[LDA] CuZnO2 (space group #156): electronic density of states near the Fermi level (within about 0.4 eV) = 0.684 states/eV per atom